[rev-vdW-DF2] NH3_ads on rhodium (100): shortest N–Rh bond length between adsorbate and surface = 2.14 Å, length of the N–H bond in the adsorbed state = 1.02 Å